DFT results

compound	case	theory	remark	result
the aqueous cleavage of the Ge-Ge bond of Ge(GeH3)F2-GeH3 (a cluster model of germanium) by HF2⁻	3 further explicit waters, etchant at 1 mol/L, associative path	ωB97M-V/C-PCM//B3LYP-D4	this method missed its lab check; the change with temperature is unreliable; the vibrations don't confirm a saddle; B3LYP-D4 and ωB97M-V disagree, so the saddle may be misplaced; ωB97M-V's barriers for Ge and SiGe are far above those from measured etch rates	lg(k/s⁻¹) per bond from Eyring theory at 80 °C and c(etchant) = 1 mol/L -6.6
aqueous cleavage of the Si-O bond of Si(OSiH3)2(SiH3)-OSiH3 (a cluster model of silicon's native oxide) by F⁻	3 added explicit waters, c(etchant) = 1 mol/L, along the associative path	LC-ωPBE-D3(BJ)/SMD//B3LYP-D4	this method missed its lab check; the change with temperature is unreliable	lg(k/s⁻¹) per bond from Eyring theory at 80 °C and c(etchant) = 1 mol/L -0.7
aqueous cleavage of the Si-N bond of Si(NH2)2-NH in the ring Si(NH2)2NH(SiH2NH) (a cluster model of silicon nitride) by HF with H3O⁺	3 more waters included explicitly, 1 mol dm⁻³ etchant with its components already associated, proceeds associatively	PBE0-D3(BJ)/SMD//B3LYP-D4	this method missed its lab check; the change with temperature is unreliable; ωB97M-V's Si-N barriers are far below those from measured etch rates	base-10 logarithm of the per-bond Eyring rate in s⁻¹ at 80 °C and a pre-associated etchant concentration of 1 mol L⁻¹ 10.3
reaction in which H2O2 in water oxidizes the germanium–silicon bond of the SiGe model cluster GeH3-SiH3	3 additional explicit water molecules, 1 M etchant, stepwise oxidation	PBE0-D3(BJ)/SMD//B3LYP-D4	this method missed its lab check; the change with temperature is unreliable; ωB97M-V's barriers for Ge and SiGe are far above those from measured etch rates	lg(k/s⁻¹) per bond from Eyring theory at 80 °C and c(etchant) = 1 mol/L -6.6
hydrolysis of the Si–O bond in the SiO2 cluster model Si(OH)F2-OSi(OH)3 by H2O in aqueous solution	extra explicit H2O: 3, medium: pure water, mechanism: associative	PBE0-D3(BJ)/SMD//B3LYP-D4	this method missed its lab check; the change with temperature is unreliable	log₁₀(k_TST/s⁻¹) per bond (pure H₂O, 80 °C) 5.3; log₁₀(k_TST/s⁻¹) per bond (pure H₂O, 160 °C) 5.2
Si-Ge bond breaking by OH⁻(aq) in SiGe modeled as a Si(OH)3-GeH3 cluster	3 added explicit waters, c(etchant) = 1 mol/L, along the associative path	r²SCAN-D4/SMD//B3LYP-D4	this method missed its lab check; the change with temperature is unreliable; ωB97M-V's barriers for Ge and SiGe are far above those from measured etch rates	lg(k/s⁻¹) per bond from Eyring theory at 80 °C and c(etchant) = 1 mol/L 4.5
aqueous cleavage of the Ti-N bond of Ti(OOH)(OH)2-NHTi(OH)3 (a cluster model of titanium nitride in peroxide) by HF2⁻	with 3 extra explicit water molecules and 1 M etchant, route where the new group first attaches to the metal	r²SCAN-D4/SMD//B3LYP-D4	this method missed its lab check; the change with temperature is unreliable; the metal has fewer neighbors than in many solids, so may react far more easily than its film; the metal may hold too few waters; ωB97M-V's barriers on metals are below measured ones; forms with a further bridge, which can be much lower, were left out	lg(k/s⁻¹) per bond from Eyring theory at 80 °C and c(etchant) = 1 mol/L 8.6
aqueous-phase Si–C bond cleavage by H2O in Si(OH)3-C(SiH3)3 (SiC or SiCO cluster model)	neat H₂O, direct path not via an adduct, 3 added explicit H₂O	PBE0-D3(BJ)/SMD//B3LYP-D4	this method missed its lab check; the change with temperature is unreliable	log₁₀(k_TST/s⁻¹) per bond (pure H₂O, 80 °C) -6.0; log₁₀(k_TST/s⁻¹) per bond (pure H₂O, 160 °C) -4.2